DFT results

r2SCAN, with a core hole gives intermetallic NiCuAu2 (P4/mmm) (element: Ni) a mean EB(Ni 2p3/2) with the core hole included of 851.38 eV and a maximum Ni 2p3/2 BE difference between sites of 0.00 eV.
r2SCAN, with a core hole gives lanthanum nickel phosphide (LaNi2P2) (I4/mmm) (element: Ni) a mean EB(Ni 2p3/2) with the core hole included of 852.65 eV and a maximum Ni 2p3/2 BE difference between sites of 0.00 eV.